First-principles data

We ran r2SCAN on one impact of a neutral 25 eV Ar atom on AlN(0001) surface with NH2 on 75 % of the outermost Al atoms and NH3 on the remaining 25 % (along the surface normal, aiming point 0.1 Å from the uppermost Al atom, trajectory missing H 0.6 Å above the top by 0.75 Å and H 0.5 Å above the top by 0.90 Å, 0 K slab, at the instant of maximum force on the projectile) (remark: not checked against measurements; one trajectory, not a mean) and found that its potential energy change ΔE_pot from the resting slab and far-off projectile is 8.46 eV. We ran RPBE on r²SCAN geometries on one impact of a neutral 25 eV Ar atom on clean (0001) surface of ruthenium (0 K slab, normal-incidence trajectory whose line lies 0.77 Å from one Ru at the top and 1.30 Å from another Ru 2.0 Å under the top, taken at the projectile's force maximum) (remark: not checked against measurements; one trajectory, not a mean) and found that its potential energy change ΔE_pot from the resting slab and far-off projectile is 16.46 eV. When one impact of a neutral 15 eV Ar atom on chlorinated monoclinic HfO2(-111) (2.3 terminal Cl nm⁻², 6.9 bridging Cl nm⁻²) (incident along the normal, aimed at a point 0.1 Å from the highest Hf atom, on a line that passes 0.10 Å from Hf at the top and 1.27 Å from O 1.5 Å below the top, slab at 0 K, at the moment of the greatest force on the projectile) is calculated with r2SCAN (remark: not checked against measurements; one trajectory, not a mean), the potential energy change ΔE_pot from the resting slab and far-off projectile is 10.37 eV. When one impact of a neutral 25 eV Ar atom on 4H-SiC(0001) with one H on each top Si atom (normal incidence, aimed 0.1 Å from the highest Si atom, on a line passing 0.10 Å from an H 1.5 Å above the top and 0.10 Å from an Si at the top, slab at 0 K, at the moment of greatest force on the projectile) is calculated with RPBE on r²SCAN geometries (remark: not checked against measurements; one trajectory, not a mean), the potential energy change ΔE_pot from the resting slab and far-off projectile is 8.31 eV. When one impact of a neutral 15 eV Ar atom on initially bare W(110), after adding 14.2 F per nm² (incident along the normal, aimed at a point 0.1 Å from the highest atom, which is F, on a line that passes 0.08 Å from F 1.6 Å above the top and 1.37 Å from W at the top, slab at 0 K, at the moment of the greatest force on the projectile) is calculated with r²SCAN+rVV10 on r²SCAN geometries (remark: not checked against measurements; one trajectory, not a mean), the potential energy change ΔE_pot from the resting slab and far-off projectile is 6.29 eV. When one impact of a neutral 35 eV Ar atom on bare Mo(110) (incident along the normal, aimed at a point 0.1 Å from the highest Mo atom, on a line that passes 0.10 Å from Mo at the top and 1.47 Å from Mo 2.1 Å below the top, slab at 0 K, at the moment of the greatest force on the projectile) is calculated with r²SCAN+rVV10 on r²SCAN geometries (remark: not checked against measurements; one trajectory, not a mean), the potential energy change ΔE_pot from the resting slab and far-off projectile is 25.73 eV. We ran RPBE on r²SCAN geometries on one impact of a neutral 25 eV Ar atom on GaN(0001) surface with Cl at three-quarter coverage with respect to the top Ga layer (θ = 0°, impact point 0.1 Å from the topmost atom, Cl, trajectory 0.13 Å from Cl sitting 2.1 Å above the top and 0.40 Å from top-level Ga, T = 0 K, at the instant of maximum force on the projectile) (remark: not checked against measurements; one trajectory, not a mean) and found that its potential energy change ΔE_pot from the resting slab and far-off projectile is 13.51 eV. We ran r²SCAN+rVV10 on r²SCAN geometries on one impact of a neutral 25 eV He atom on rearranged a-Si3N4 slab with NH2 and NH species (incident along the normal, aimed at a point 0.1 Å from the highest Si atom, on a line that passes 0.60 Å from H 0.7 Å above the top and 0.66 Å from N at the top, slab at 0 K, at the moment of the greatest force on the projectile) (remark: not checked against measurements; one trajectory, not a mean; a learned potential made the glass) and found that its potential energy change ΔE_pot from the resting slab and far-off projectile is 10.68 eV.